## ZrTiO4 (zirconium titanate) [P-4m2], P = 10 GPa
DFT (r2SCAN) results
change in volume: -4.810 %